Simulation summary

DFT (LDA) gives CdAg2GeTe4 (space group I-42m) a lowest optical phonon at the zone centre (negative if imaginary) of 20.72 cm⁻¹.

DD-r2SCANH predicts that Sn7GeAs8Se8 (space group P2) has a computed smallest direct gap of 2.182 eV.

DFT-PBEsol predicts that Ga2AgSbTe2 (space group I-4m2) (at the lattice parameters of AgGa2AsTe2) (remark: without LO-TO splitting) has a highest zone-center phonon frequency of 240 cm⁻¹.

AM05 gives CaMgO2 (calcium magnesium oxide) (space group Pmmn) (+2.4% biaxial strain in (001), no Poisson relaxation) an energy relative to the unstrained cell of 12.24 meV/atom and a mean in-plane stress, positive in tension of 6.556 GPa.

MACE-MPA-0 (machine-learned potential) predicts that SnGdS (space group P4/nmm) has a lowest optical phonon at the zone centre (negative if imaginary) of -55.00 cm⁻¹.

hybrid DFT (HSE06) predicts that InZnNi2Pt2Sc2 (space group P-4m2) has a density of states within about 0.4 eV of the Fermi level of 0.454 states/eV per atom and a highest zone-centre vibration of the computed cell of 279.4 cm⁻¹.

DFT (r2SCAN) predicts that BiMgLi (space group R-3m) has a volume of 26.1 Å³ per atom.

DFT (r2SCAN) predicts that Al2RhCu (space group P4/mmm) has a volume of 13.1 Å³ per atom.

DFT-PBEsol gives Cu3Ni2 (space group P-3m1) a density of states within about 0.2 eV of the Fermi level of 1.221 states/eV per atom, a Drude plasma energy (mean over directions) of 3.416 eV, a Drude plasma energy (in the basal plane) of 2.688 eV, a Drude plasma energy (along c) of 4.534 eV, a resistivity times mean free path, ρλ (mean over directions) of 12.39 10⁻¹⁶ Ω m² and a resistivity times mean free path, ρλ (in the basal plane) of 13.63 10⁻¹⁶ Ω m².

DFT-PBEsol gives BaSO4 (barium sulfate) (space group I41/amd) a lowest optical phonon at the zone centre (negative if imaginary) of 73.01 cm⁻¹, a mean electronic relative permittivity of 2.749, a long-wavelength refractive index (mean over directions) of 1.658 and a birefringence (extraordinary less ordinary index) of 0.103. In experiments on BaSO4 (barite, Pnma), the refractive index is 1.64 (at 589.3 nm). In experiments on BaSO4 (barytes, Pnma), the size of the birefringence is 0.012 (at 589 nm, gamma minus alpha).

AM05 gives HfNiAg (space group I4mm) a volume of 15.7 Å³ per atom.

DFT-PBEsol gives ordered In0.75Al0.25As0.5Sb0.5 (space group Pmm2) (+1% axial strain in the [010] direction) a volume of 30.0 Å³ per atom.